First-principles data

At the TASK level, a vacant N site close to the coherent, pseudomorphic Al0.5Ga0.5N/GaN(0001) interface (3.5 Å into the Al0.5Ga0.5N from interface 1, the Ga face, (0001), of GaN against Al0.5Ga0.5N, at a site bonded to 2 Al + 2 Ga) (remark: one site in one model; the same calculation in HSE06 missed its lab check) shows a thermodynamic charge transition level ε(+3/+1) referenced to the GaN valence band maximum of 0.15 eV and a thermodynamic charge transition level ε(+1/0) referenced to the GaN valence band maximum of 2.90 eV.
According to HSE06 hybrid DFT, a near-interface H_i at the GaN(0001)/HfO2 interface (4.6 Å into the amorphous HfO2 from interface 2, the N face, (000-1), of GaN against HfO2, bonded to 1 O at charge +1, bonded to 3 Hf at charge -1) (remark: one site in one model; one charge is only metastable; the H stays a proton, with its electrons on the stack's own atoms; not converged with the cell's size; this method missed its lab check) has a thermodynamic charge transition level ε(+1/0) referenced to the GaN valence band maximum of 3.74 eV, a depth of the (+1/0) level below the GaN conduction band minimum of -0.53 eV, a defect level (+1/0) above EV of a-HfO2 of 4.65 eV and a (+1/0) charge transition level below the CBM of amorphous HfO2 of 0.90 eV.
At the HISS level, a V_N–O pair near the Si3N4/GaN heterointerface on the polar faces (1.4 Å into the amorphous Si3N4 from interface 2, the N face, (000-1), of GaN against Si3N4) (remark: one site in one model; the same calculation in HSE06 missed its lab check) shows a thermodynamic charge transition level ε(+1/-1) referenced to the GaN valence band maximum of 2.81 eV.
At the HISS level, a near-interface O_i at the GaN(0001)/Al2O3 interface (2.2 Å into the GaN from interface 1, the Ga face, (0001), of GaN against Al2O3, bonded to 4 Ga at charge +2, bonded to 3 Ga at charge -2) (remark: one site in one model; a metastable level in HSE06; the same calculation in HSE06 missed its lab check) shows a thermodynamic charge transition level ε(0/-1) referenced to the GaN valence band maximum of 3.88 eV.
At the r2SCAN meta-GGA level, an O vacancy near the interface of SiO2 on GaN(1-100) (1.5 Å into the amorphous SiO2 from interface 1, at a site bonded to 2 Si) (remark: one site in one model; a metastable level in HSE06; a nearby site is lower; a lower state of another sort isn't counted; the same calculation in HSE06 missed its lab check) shows a thermodynamic charge transition level ε(+1/0) referenced to the GaN valence band maximum of 0.52 eV.
At the HISS level, V_N near the Al2SiO5/GaN(0001) interface (0.8 Å into the GaN from interface 2, the N face, (000-1), of GaN against Al2SiO5) (remark: one site in one model; one charge is only metastable; includes a wider rearrangement of the stack; the same calculation in HSE06 missed its lab check) shows a thermodynamic charge transition level ε(0/-1) referenced to the GaN valence band maximum of 4.12 eV.
According to r2SCAN meta-GGA, a Ga vacancy near the interface of pseudomorphic Al0.25Ga0.75N on GaN(0001) (6.1 Å into the Al0.25Ga0.75N from interface 2, the N face, (000-1), of GaN against Al0.25Ga0.75N, at a site bonded to 4 N) (remark: one site in one model; one charge is only metastable; a broken-symmetry spin state; the same calculation in HSE06 missed its lab check) has a thermodynamic charge transition level ε(+1/0) referenced to the GaN valence band maximum of -0.07 eV.